With DFT (PBEsol), we obtain for CsRbPdIBr5 in Imm2, no. 44 ([010], [100] shear strain component = +4.5%) an energy relative to the unstrained cell of 1.384 meV/atom and a shear stress of 0.301 GPa.